amorphous SiO2 with 4.1 OH per 100 Å² of surface, reaction O-[C4H12NSi]* + WCl5 → O-WCl4* + [C4H12NSi]Cl at a full inhibitor layer of bis(dimethylamino)dimethylsilane (bound by SiMe2(NMe2)2 + H* → SiC4H12N* + C2H7N; 2.1 per nm²), 1.45 nm² cell by r2SCAN+rVV10 (remark: one patch of a glass that a learned potential made; the slab has a lower form) => Bader charge of the reacting O atom at the transition state -1.57 e, Bader charge of the reacting Si atom at the transition state 2.98 e, Bader charge of the reacting W atom at the transition state 2.32 e, Bader charge of the reacting Cl atom at the transition state -0.59 e
amorphous HfO2 with 6.7 OH per 100 Å² of surface, reaction O-[C8H11O2Si]* + Hf(NMe2)4 → O-Hf(NMe2)3* + [C8H11O2Si]NMe2* (Hf(NMe2)4 = tetrakis(dimethylamido)hafnium) at a full inhibitor layer of trimethoxy(phenyl)silane (bound by SiPh(OMe)3 + H* → SiC8H11O2* + CH4O; 2.5 per nm²), less one molecule per cell,, 1.19 nm² cell by r2SCAN+rVV10 (remark: an unconfirmed saddle; one patch of a glass that a learned potential made; the reference layer relaxed to a lower form) => Bader charge of the reacting O atom at the transition state -1.53 e, Bader charge of the reacting Si atom at the transition state 3.22 e, Bader charge of the reacting Hf atom at the transition state 2.44 e, Bader charge of the reacting N atom at the transition state -1.25 e